A neutral Ga-on-Cu antisite defect (Ga_Cu) in TaRhCuGa in F-43m (supercell size: 32 atoms) was studied in r²SCAN (remark: doubtful), where its net spin magnetization integrated over the cell equals 0.444 Bohr magnetons and its highest spin magnetic moment among all atomic sites equals 0.062 Bohr magnetons.